AM05 run on LaYO4 (space group P1) finished: mean electron effective mass = 0.71 electron masses
r2SCAN run on monoclinic lithium silver tin oxide (Li3AgSn2O6) (space group P21) finished: mean electron effective mass = 0.42 electron masses
r2SCAN run on trigonal SrPbSO6 (space group P312) finished: mean electron effective mass = 0.45 electron masses
r2SCAN run on tetragonal rubidium barium arsenide (RbBaAs) (space group P4/nmm) finished: mean electron effective mass = 0.29 electron masses
r2SCAN run on orthorhombic MgZnSiO4 (space group Cmc21) finished: mean electron effective mass = 0.35 electron masses
PBEsol run on tetragonal strontium trisulfide (SrS3) (space group P-421m) finished: mean electron effective mass = 0.54 electron masses
r2SCAN+rVV10 run on CsLiCdO2 (space group C2/m) finished: mean electron effective mass = 0.36 electron masses
r2SCAN+D4 run on monoclinic barium gallate (BaGa2O4) (space group P21) finished: mean electron effective mass = 0.38 electron masses
rVV10 run on monoclinic Zn4Se2STe (space group Pm) finished: mean electron effective mass = 0.30 electron masses
vdW-DF run on tetragonal LuInP2O8 (space group I-4m2) finished: mean electron effective mass = 0.49 electron masses
AK13 run on trigonal Al6N2PAs3 (space group P3m1) (remark: doubtful: the gap is so narrow that the bands may be inverted) finished: mean electron effective mass = 0.25 electron masses
PBEsol run on orthorhombic BaYAgSTe2 (space group Cmcm) finished: mean electron effective mass = 0.47 electron masses